DFT results

compound; symmetry; functional; mean atomic volume [Å^3/atom]
B2W3; P4/mbm, tetragonal; r²SCAN; 11.5
CaBi16Ni7O48; C2/m; r²SCAN+U; 12.8